Simulation summary

## scission of surface-bound Ru(PF2)2(PF3) into surface-bound Ru(PF2)2 and PF3 on Ru(0001)
harmonic transition-state theory on RPBE//rev-vdW-DF2 results
remark: a ligand is bound by another atom than usual
log10(kf/s⁻¹) at 200 °C: 8.3
log10(kf/s⁻¹) at 300 °C: 9.2
log10(kf/s⁻¹) at 400 °C: 9.7

## the reaction C2H4* → CH2CH* + H* on Cu(111)
harmonic transition-state theory on optB88-vdW//rev-vdW-DF2 results
remark: the same calculation in rev-vdW-DF2 missed its lab check on barriers
log10(kf/s⁻¹) at 200 °C: -1.6
log10(kf/s⁻¹) at 300 °C: 0.9
log10(kf/s⁻¹) at 400 °C: 2.7
log10 of the reverse rate coefficient in s⁻¹ per surface site at 300 °C, for unit coverages of the reacting species: 7.0
log10 of the reaction probability per gas-surface collision at 300 °C: -11.3